DFT results

| crystal | symmetry | case | theory | remark | binding energy (positive if they attract) [eV] |
|---|---|---|---|---|---|
| Ru | P63/mmc | Al-Ti pair (Al on Ru's site and Ti on Ru's site), 96-site supercell, 3.77 Å apart, on lattice sites 3.79 Å apart, sharing 4 host neighbours | PBEsol on rescaled r2SCAN geometries | the same calculation in r2SCAN missed its lab check on indium's pairs in Cu and Ag | -0.036 |
| molybdenum | Im-3m, #229 | substitutional Ru-Cl pair (both on Mo sites), 108-site cell, d = 3.04 Å (sites 2.73 Å apart), no host neighbours in common | RPBE on rescaled r2SCAN geometries | the same calculation in r2SCAN missed its lab check on indium's pairs in Cu and Ag | 0.304 |